First-principles data

tetragonal (P42/nmc) HfO2 with In on 3.12% of the cation sites and Nb on 3.12% of the cation sites, stress-free, one quasi-random Hf30InNbO64 cell
functional: r²SCAN
remark: the same calculation in r2SCAN+rVV10 missed its lab check; the tetragonal cell is distorted, and is tetragonal only on average; functionals disagree widely
mean static dielectric constant at fixed strain: 59.1
lowest eigenvalue of the clamped static dielectric tensor: 17.5
ε$_{2}$^S (static, ε$_{1}$^S ≤ ε$_{2}$^S ≤ ε$_{3}$^S, principal values): 70.3
ε$_{max}$^S (static, largest principal value): 89.4

tetragonal polymorph of ZrO$_{2}$ (P42/nmc) with 3.12% of its cation sites taken by Sr and 3.12% by Mo, 0 GPa, Zr$_{30}$SrMoO$_{64}$ quasirandom supercell, single configuration
functional: r2SCAN+rVV10
effective coordination number of oxygen: 3.2
mean bond distance of O to its bonded neighbours: 2.133 Å

AlNi (Pm$\bar{3}$m), under [211] uniaxial tensile stress
functional: r²SCAN
E (small strain): 223 GPa

amorphous multicomponent oxide with In, Ga and Zn cations in a mole ratio of 2:2:1, O atom (neighbours In at 2.09 Å (which has 6 O), In at 2.14 Å (6 O), In at 2.15 Å (5 O), Zn at 2.15 Å (5 O)), pristine, quenched model 2, 1 eV broadening, energies calibrated against the measured ZnO peak
functional: r2SCAN with half a core hole
remark: not checked against measurements; a learned potential made the glass
O K-edge XANES peak height (absolute cross section, peak 1 of 2): 1.36 Mb
peak absorption cross section at the oxygen K edge (2nd peak out of 2): 1.05 Mb

α-quartz SiO$_{2}$, O vacancy ($\mathrm{V_{O}}$), spin magnetic moments of 0 and 1 μB in charge states +2 and +1, respectively
functional: r²SCAN
remark: one charge is never the lowest (negative U)
configuration-coordinate difference ΔQ between the q = +2 and q = +1 equilibrium geometries: 4.01 amu^½ Å
maximum atomic displacement between charge states +2 and +1: 0.63 Å

nitrogen-on-oxygen substitutional defect in InGaZnO$_{4}$ (amorphous, low density, 4.75 g/cm³), oxygen position formerly bound to gallium (1.82 Å) and indium (2.06, 2.11 Å), electron chemical potential at the CBM, atomic references ½N$_{2}$ and ½O$_{2}$
functional: HISS
remark: a learned potential made the glass; not checked against measurements, and a related check on crystals missed; one site in one model
defect formation energy E^f[X^q] for q = +1: 6.41 eV
defect formation energy E^f[X^q] for q = -1: 4.34 eV

OH adlayer on Si-terminated MnP-type RhSi(011) (b < a < c), 1.58 nm² surface supercell
functional: rev-vdW-DF2
remark: the surface itself rearranges; at best metastable in rev-vdW-DF2; lies above a mixture of thinner and denser layers in rev-vdW-DF2
work function for an areal density of 13.3 adsorbates per nm²: 5.11 eV
average net Bader charge on each adsorbate at 13.3 nm^-2: -0.73 e

gas-phase conversion of SiH(CH$_{3}$)$_{3}$ to Si(CH$_{3}$)$_{3}$(OCH$_{3}$) via protonolysis by CH$_{3}$OH with release of H$_{2}$
functional: transition-state theory with Eckart tunneling on ωB97M-V//ωB97X-D3(BJ)
remark: this method missed its lab check on rates
log10 of the high-pressure-limit rate constant (cm³ molecule⁻¹ s⁻¹) at 100 °C: -33.6
log10 of the high-pressure-limit rate constant (cm³ molecule⁻¹ s⁻¹) at 200 °C: -29.5
log10 of the high-pressure-limit rate constant (cm³ molecule⁻¹ s⁻¹) at 300 °C: -26.8
log10 of the high-pressure-limit rate constant (cm³ molecule⁻¹ s⁻¹) at 400 °C: -24.9

the gas-phase dissociative electron attachment e⁻ + In(O)Me → InMe + O⁻
functional: ωB97M-V//ωB97X-D3(BJ)
remark: not checked against measurements
0 K thermochemical limit for the reaction: 1.82 eV

trimethyl(pyrrolidino)silane adsorbed on bare Co(0001), molecular adsorbate, areal density 0.68 nm⁻²
functional: r2SCAN+rVV10
remark: at best metastable, as a reacted form is lower in r2SCAN+rVV10
shortest adsorbate–surface N–Co distance: 2.28 Å
largest Si-N bond length change upon adsorption: 0.082 Å
largest C-N bond length change upon adsorption: 0.047 Å
largest C-H bond length change upon adsorption: 0.012 Å

elementary step SiHI$_{3}$* → SiI$_{3}$* + H* at the Ni/Si-terminated (111) surface of NiSi
functional: RPBE//rev-vdW-DF2
remark: further bonds break past the saddle
transition-state energy referenced to the vapour-phase reactant: 0.45 eV

amorphous multicomponent oxide with In, Ga and Zn cations in a mole ratio of 2:3:1, O atom (bonded to 2 Ga and 1 Zn; 3.15 Å from the defect) at an O vacancy (charge +2; the missing O was bonded to 1 In and 2 Ga; nearest metals In at 2.2 Å, Ga at 2.2 Å, Ga at 2.3 Å, In at 3.4 Å and Zn at 3.4 Å)
functional: r²SCAN
remark: not checked against measurements; a learned potential made the glass; without the cell's charged background, about 0.2 eV higher per unit of positive charge; with the core hole its sign may differ
initial-state contribution to the O 1s binding energy shift from the average over O atoms in the defect-free film: -0.54 eV
O 1s binding energy shift in the initial-state approximation, relative to the same atom without the defect: 0.02 eV

non-crystalline Ga$_{2}$O$_{3}$, Ga atom (with a share of the trapped electrons; neighbours O at 1.89, 1.91 and 1.93 Å; nearest metal Ga at 2.37 Å; 3.17 Å from the defect) at interstitial H (charge -1; as a hydroxyl; nearest metals Ga at 2.4 Å, Ga at 2.7 Å, Ga at 2.8 Å, Ga at 2.9 Å and Ga at 3.1 Å)
functional: r²SCAN
remark: a learned potential made the glass; metals trap two of the electrons, and in HSE06 such forms are almost never as stable as charge +1
n$_{s}$(defect) − n$_{s}$(no defect) within the same atom's sphere: 0.15

a free-standing (101) film of 8 cation layers cut from polar orthorhombic (Pca21) ZrO2, polar axis c, with 1 × (O replaced by N on the positive face and H⁺ added on the negative face) per 37 Å² cell
functional: r2SCAN+rVV10
remark: not checked against measurements; sensitive to the arrangement of H; the k-mesh can miss a band edge
IE (positive polar face): 5.87 eV
ionization potential (IP) of the negative polar face: 5.43 eV
P+ surface electron affinity: 2.47 eV
electron affinity (negative polarization face): 2.03 eV
calculated band gap E$_{g}$ (counting any surface states): 3.40 eV

the reaction acac* + CH3OH* → Hacac* + CH3O* on Ru(10-15), Hacac: acetylacetone (enol), acac: acetylacetonate
functional: harmonic transition-state theory on rev-vdW-DF2
remark: this method missed its lab check on barriers
log10 of the reverse rate coefficient in s⁻¹ per surface site at 300 °C, for unit coverages of the reacting species: 8.9

elementary step SiCl$_{3}$* + * → SiCl$_{2}$* + Cl* on Mo(321)
functional: r2SCAN+rVV10//rev-vdW-DF2
remark: the same calculation in rev-vdW-DF2 missed its lab check; a reactant or product has no intact minimum; further bonds break past the saddle
forward barrier E$_{a}$,fwd, referenced to the adsorbed reactant: 0.11 eV

Pca2₁ ZrO$_{2}$ with 3.12% Ba on cation sites, compensated by vacancies on 1.56% of O sites, (111) thin film, in-plane biaxial strain +2%, one Zr$_{31}$BaO$_{63}$ quasirandom supercell, homogeneous ferroelectric switching along the Pbcm path in which O²⁻ penetrates the cation planes
functional: r2SCAN+rVV10
remark: not checked against measurements
ferroelectric switching barrier: 139.0 meV per formula unit
energy of the polarization-reversed state with respect to the starting state, for a fixed dopant arrangement: 2.3 meV per formula unit
P$_{s}$ along c (ΔP/2): 67.8 μC cm⁻²
OOP spontaneous polarization: 38.6 μC cm⁻²

gaseous PMe2(SMe)⁺, doublet, cation of: (methanethiolato)dimethylphosphine
functional: ωB97X-D3(BJ)
P Hirshfeld charge: 0.36 e
stockholder (Hirshfeld) charge on each methyl ligand: 0.16 e
Hirshfeld charge on the methanethiolato ligand: 0.31 e
Hirshfeld N$_{α}$ − N$_{β}$ for the P atom: 0.55
Hirshfeld spin population on each methyl ligand: 0.09
Hirshfeld spin population on the methanethiolato ligand: 0.29

Pd$_{3}$Ca$_{2}$Sb$_{4}$ (I4/mmm), r²SCAN geometry
functional: LAK + Boltzmann transport with a constant relaxation time
remark: the same calculation in r2SCAN missed its lab check on Hall coefficients for a constant mean free path; a component's sign depends on the scattering that is assumed; may not be converged; so anisotropic that a polycrystal's value can lie far from the mean
normal Hall coefficient at 295 K (low field along a, negative for n-type conduction): 1.18 ×10⁻¹⁰ m³/C
ordinary Hall resistivity per unit field ρ$_{H}$/B at 295 K for weak B along c (negative for electron-like conduction): -3.73 ×10⁻¹⁰ m³/C
ordinary R$_{H}$ at 295 K (low-field limit, directional average, negative if electron-like): -0.461 ×10⁻¹⁰ m³/C

the gas-phase dissociation Mo(SiH3)F5⁺ (rearranged) → Mo(SiH3)F4⁺ (rearranged) + F
functional: ωB97M-V//ωB97X-D3(BJ)
remark: not checked against measurements
reaction energy for dissociation at 0 K: 4.16 eV

two-atom system of uncharged As and Se in free space, lowest state identified, spin-unrestricted SCF
functional: scalar-relativistic r2SCAN
expectation value of S² at a separation of 0.6 Å: 3.76
expectation value of S² at a separation of 0.7 Å: 0.78
expectation value of S² at a separation of 0.8 Å: 0.77
expectation value of S² at a separation of 0.9 Å: 0.76
expectation value of S² at a separation of 1 Å: 0.76
expectation value of S² at a separation of 1.1 Å: 0.76

free-standing (211) slab of antipolar orthorhombic (Pbca) HfO$_{2}$ with 5 cation layers, orientation referred to a 10.0 Å × 5.2 Å × 5.0 Å cell, in-plane strain ε$_{xx}$ = ε$_{yy}$ = -1.5%, uncovered faces
functional: r2SCAN on r2SCAN+rVV10 geometries
remark: not checked against measurements
surface energy (mean of both faces, relative to the equally strained crystal): 1.29 J m⁻²
energy above the unstrained bulk P21/c phase: 421.4 meV per cation
parent-crystal energy at the film's strain, referenced to the bulk monoclinic P21/c phase at zero strain: 72.1 meV per cation
absolute value of the vacuum-level discontinuity across the film: 0.00 eV

AlMo$_{3}$ (Pm$\bar{3}$n), substitutional Ti impurity at the Mo site ($\mathrm{Ti_{Mo}}$)
functional: r2SCAN + defect scattering theory
remark: not checked against measurements
dilute-limit defect resistivity per at.%: 6.43 μΩ cm per at.%

Mo(C$_{6}$H$_{6}$)$_{2}$/β-Si$_{3}$N$_{4}$(0001) adsorption system with site densities of 6.0 per nm² for NH$_{2}$ and 6.0 per nm² for NH, molecular adsorbate, areal density 0.67 nm⁻²
functional: r2SCAN+rVV10
total Bader charge summed over the adsorbate atoms, net of nuclear charge: -0.01 e
vacuum energy level shift on adsorption: 0.00 eV

H + Zn(C$_{2}$H$_{5}$)$_{2}$ → H$_{2}$ + Zn(C$_{2}$H$_{4}$)(C$_{2}$H$_{5}$) (abstraction, gas phase)
functional: transition-state theory with Eckart tunneling on PBE0-D3(BJ)//ωB97X-D3(BJ)
log10 of the high-pressure-limit rate constant (cm³ molecule⁻¹ s⁻¹) at 100 °C: -12.1
log10 of the high-pressure-limit rate constant (cm³ molecule⁻¹ s⁻¹) at 200 °C: -11.7
log10 of the high-pressure-limit rate constant (cm³ molecule⁻¹ s⁻¹) at 300 °C: -11.5
log10 of the high-pressure-limit rate constant (cm³ molecule⁻¹ s⁻¹) at 400 °C: -11.3

gaseous GaMeCl⁻, singlet, anion of: chloro(methyl)gallium
functional: ωB97X-D3(BJ)
Ga Hirshfeld charge: -0.13 e
Hirshfeld charge of the methyl ligand: -0.38 e
Cl Hirshfeld charge: -0.49 e

gas-phase reaction AlCpCl2 → AlCpCl + Cl
functional: CCSD(T)//PBE0-D3(BJ)
remark: not checked against measurements
bond dissociation enthalpy (BDE) at 298 K: 468.3 kJ/mol

gaseous WO2⁻, doublet, anion of: tungsten dioxide
functional: ωB97X-D3(BJ)
W Hirshfeld charge: -0.05 e
Hirshfeld charge on each O atom: -0.47 e
Hirshfeld N$_{α}$ − N$_{β}$ for the W atom: 0.94
Hirshfeld spin population on each O atom: 0.03

dissociative electron ionisation of an isolated Ge(SiH$_{3}$)$_{2}$ molecule into Ge(SiH$_{3}$)⁺, neutral SiH$_{3}$ and 2 outgoing electrons
functional: ωB97M-V//ωB97X-D3(BJ)
remark: not checked against measurements
0 K thermochemical limit for the reaction: 9.94 eV

AlMe2(OiPr) adsorbed on bare α-Al2O3(0001), coverage 0.73 per nm², reacted: split into AlC4H10O (on Al and O) and CH3 (on Al), 1 Al-C bond opened
functional: r2SCAN+rVV10
remark: not checked against measurements; counts from the monomer, though the vapour can be largely dimers; other products may be lower
reactive adsorption energy E$_{ads}$ vs. gas-phase adsorbate (more negative = stronger binding): -5.14 eV

N penetration TS at Al$_{3}$Ta(110) (Al-terminated), N coverage 1.4 atoms/nm², between the most stable subsurface sites at depths of up to 2.15 Å and 2.15–4.3 Å
functional: rev-vdW-DF2
N height above the topmost atoms of the clean surface: -2.66 Å
distance between N and the closest Al atom: 1.80 Å
distance between N and the closest Ta atom: 2.14 Å
AIM atomic charge q_N: -2.20 e

N at the Σ7 (321)[-111] symmetric tilt grain boundary in fcc Rh, interstitial, 1.23 solute atoms per nm²
functional: r2SCAN + Landauer transport
remark: this method missed its lab check on pure metals' clean boundaries; may not be converged
impurity-induced excess boundary resistance (resistance × area): -0.006 fΩ m²
RA product: 0.497 fΩ m²
R̄: 53.5 %
specific Landauer conductance (per unit area): 1.076 ×10¹⁵ S/m²